First-principles data

| Crystal | Space group | Case | observed | Theory | Remark | Electron affinity χ [eV] |
|---|---|---|---|---|---|---|
| Pb$_{2}$SSe | P4/nmm | (100)-oriented surface, 4.3 Å film | - | DFT-PBEsol | - | 3.3 |
| SnPbTe$_{2}$ | R$\bar{3}$m | (11$\bar{2}$0)-oriented surface, 9.0 Å film | - | DFT-PBEsol | - | 4.0 |
| B1 SrO | - | (001)-oriented surface, 13.0 Å film | SrO (Fm-3m): electron affinity = 1 eV | DFT-PBE | - | 1.2 |
| Al$_{2}$InAs$_{2}$Sb | Imm2 | (100)-oriented surface, 4.2 Å film | - | DFT-PBEsol | - | 3.8 |
| Sr2TiSnO6 | I4/m | (100) surface, 8.5 Å film | - | DFT-PBE | - | 3.7 |
| ScGaN2 | P3m1 | (11-20) surface, 5.0 Å film | - | DFT-PBEsol | - | 2.9 |
| GeSe | - | sheet | - | DFT-PBEsol | - | 3.4 |
| SnSSe | - | sheet | - | RPBE | doubtful | 5.1 |
| WSe$_{2}$ | - | sheet | - | WC | - | 3.5 |
| Pb2SeTe | R-3m | (11-20) surface, 9.0 Å film | - | HSE06@PBE | - | 3.6 |
| Be$_{2}$CaAs$_{2}$ | P$\bar{3}$m1 | (11$\bar{2}$0)-oriented surface, 7.7 Å film | - | DFT-PBEsol | - | 2.8 |
| ZnHgSSe | R3m | (11$\bar{2}$0)-oriented surface, 6.2 Å film | - | DFT (LDA) | - | 4.1 |
| ZrSeS2 | - | Hf substituting for Zr (next to 4 S and 4 Se) in a sheet, 1 in 8 | - | WC | doubtful | 4.9 |
| Li$_{4}$NH | - | (001) film, about 10 Å thick, with Ag for the outermost Li | - | BLYP | - | 3.2 |
| Ga$_{2}$In$_{3}$P$_{3}$As$_{2}$ | R3m | (11$\bar{2}$0)-oriented surface, 4.1 Å film | - | DFT (LDA) | - | 3.8 |
| Pt$_{2}$S$_{2}$SeTe | P3m1 | sheet, 1 layer | - | DFT (LDA) | doubtful | 5.3 |